Computed values

Se1 Te1 Zn2 (space group R3m, no. 160) (uniaxially strained by +2% along [0001]) was studied in PBE0@PBE, where its theoretical band gap equals 2.01 eV. As measured, unstrained ZnSe0.5Te0.5 (alloy, F-43m) has a band gap of 2.12 eV.